| formula | system | functional | remark | energetically favored charge state with the Fermi level at the top of the valence band of amorphous Si3N4 [e] | q at EF = E_CBM of amorphous Si3N4 [e] |
|---|---|---|---|---|---|
| an N dangling bond (backed by two Si) near the interface of SiO2 on Si3N4 (model 2) | 1.2 Å into the amorphous Si3N4 from interface 2 | DFT-HSE06 | one site in one model; shallow levels aren't counted | 1 | -1 |